Calculated properties

Calculations on C on Si's site next to interstitial N in diamond cubic Si [Fd-3m] (net spin 0 μB at charge +1 and 1 μB at charge 0) with r²SCAN (remark: this method missed its lab check) yield a (0/+1) charge transition level above the VBM of 0.16 eV and a (0/+1) charge transition level below the CBM of 0.61 eV.

Calculations on the V_Si–C_Si center in 4H-carborundum (charge-state-specific ground-state geometry) with DD-r²SCAN (remark: the spin is unsure; its two charges lie on unlike sites or axes; not checked against measurements) yield a (−1/0) charge transition level above the VBM of 1.65 eV, a shift per unit pressure of the (0/-1) defect level measured from the valence band edge, ET − EV of -2 meV/GPa and a pressure dependence of the (0/-1) level depth below EC, d(EC − ET)/dP of 5 meV/GPa.

With r²SCAN with HSE06 band edges, we obtain for the point defect Nb_Zr in zirconium(IV) silicate [I41/amd] (remark: less sure for a partly filled d or f shell; the host's gap may be too narrow; this method missed its lab check) a (0/+1) charge transition level above the VBM of 3.98 eV and a (0/+1) charge transition level below the CBM of 2.47 eV.

Calculations on one additional Co atom in an amorphous SiOₓ network with x = 1.75 (averaged over cells with only the lowest-energy site of each counted) with r²SCAN+rVV10 on r²SCAN geometries (remark: not checked against measurements; the glass is a bond-switching model) yield a (+1/+2) charge transition level above the VBM of 0.42 eV, a (0/+1) charge transition level above the VBM of 2.28 eV and a (−1/0) charge transition level above the VBM of 3.36 eV.